PdRh3Co6 [Amm2] | BEEF-vdW | density of states within about 0.4 eV of the Fermi level: 1.297 states/eV per atom | spin polarisation near the Fermi level: -32.19 % | largest spin moment on one atom: 1.770 μB
CrMo$_2$Ir$_6$Zn$_3$ [Cmmm] | vdW-DF | density of states within about 0.4 eV of the Fermi level: 0.590 states/eV per atom